Computed values

formula  system  theory  remark  reaction energy without zero-point or thermal corrections [eV]  Gibbs free energy of reaction at 200 °C and 1 bar partial pressure of each gas [eV]  Gibbs free energy of reaction at 300 °C and 1 bar partial pressure of each gas [eV]  Gibbs free energy of reaction at 400 °C and 1 bar partial pressure of each gas [eV]
reaction Ru(Me-amd)2(CO)2(g) + 4 NH3(g) → Ru(s) + 8 HCN(g) + 2 CO(g) + 11 H2(g)  Me-amd: N,N'-dimethylacetamidinate  rev-vdW-DF2  this method missed its lab check, putting depositions too far uphill  18.04  4.74  2.57  0.39
reaction Ni(iPr-dad)2(g) + 2 SiH4(g) → NiSi2(s) + iPr-dad(g) + CH3CHCH2(g) + CH2CCH2(g) + 2 HCN(g) + 6 H2(g)  iPr-dad: 1,4-diisopropyl-1,4-diazabutadiene  r2SCAN+rVV10//rev-vdW-DF2  this method missed its lab check, putting depositions too far uphill  5.63  -0.96  -2.14  -3.32
the reaction MoO2Cl2(g) + 5 SiH3CH3(g) → MoSi2(s) + SiCl2(g) + 2 SiO(g) + 15/2 H2(g) + 5 CH3(g)  -  rev-vdW-DF2  this method missed its lab check, putting depositions too far uphill  12.19  5.51  4.31  3.10
the reaction MoO2Cl2(g) + 2/3 NH3(g) → Mo(s) + 1/3 N2(g) + O2(g) + 2 HCl(g)  -  r2SCAN+rVV10//rev-vdW-DF2  this method missed its lab check, putting depositions too far uphill  5.95  4.73  4.52  4.30
the reaction Rh(Me-amd)(CO)2(g) + 2 NH3(g) → Rh(s) + 4 HCN(g) + 2 CO(g) + 11/2 H2(g)  Me-amd: N,N'-dimethylacetamidinate  r2SCAN+rVV10//rev-vdW-DF2  this method missed its lab check, putting depositions too far uphill  10.10  3.15  2.01  0.86
reaction Ta(CH3O)5(g) + 2 SiH3N(CH3)2(g) → TaSi2(s) + 2 CH3NCH2(g) + 5 CO(g) + 23/2 H2(g)  -  optB88-vdW//rev-vdW-DF2  this method missed its lab check, putting depositions too far uphill  13.24  1.50  -0.46  -2.44
reaction Co(CH2CHCH2)(CO)3(g) + 2 Al(CH3)2Cl(g) → CoAl(s) + Al(CH3)Cl2(g) + CH3CHCH2(g) + 3/2 C2H4(g) + 3 CO(g) + H2(g)  -  r2SCAN+rVV10//rev-vdW-DF2  this method missed its lab check, putting depositions too far uphill  2.81  -0.17  -0.72  -1.26
the reaction WCl6(g) + 7/2 SiH3N(CH3)2(g) → WSi2(s) + 3/2 SiCl4(g) + 7/2 HN(CH3)2(g) + 7/2 H2(g)  -  r2SCAN+rVV10//rev-vdW-DF2  this method missed its lab check, putting depositions too far uphill  -4.28  -6.29  -6.72  -7.15
reaction Al(CH3CH(CH2)CH3)3(g) + RuCp2(g) → RuAl(s) + 2 CpH(g) + 3 CH3C(CH2)CH3(g) + 1/2 H2(g)  -  rev-vdW-DF2  this method missed its lab check, putting depositions too far uphill  0.85  -2.19  -2.76  -3.32
the reaction Co(tmeda)Cl2(g) + 6 SiH3Cl(g) → CoSi2(s) + tmeda(g) + 4 SiCl2(g) + 9 H2(g)  tmeda: tetramethylethylenediamine  optB88-vdW//rev-vdW-DF2  this method missed its lab check, putting depositions too far uphill  3.13  -1.44  -2.28  -3.12
reaction 4/3 Al(N(CH3)2)3(g) + 1/2 [RhCl(PF3)2]2(g) → RhAl(s) + 1/3 AlCl3(g) + 2 PF3(g) + 4 CH3NCH2(g) + 2 H2(g)  -  r2SCAN+rVV10//rev-vdW-DF2  this method missed its lab check, putting depositions too far uphill  4.61  -0.99  -1.98  -2.97
the reaction Ti(CH3CH(CH3)O)4(g) + 3 Al(CH3)3(g) → Al3Ti(s) + 4 CH3C(CH3)O(g) + 3 CH3CCH(g) + 19/2 H2(g)  -  optB88-vdW//rev-vdW-DF2  this method missed its lab check, putting depositions too far uphill  14.67  5.34  3.80  2.25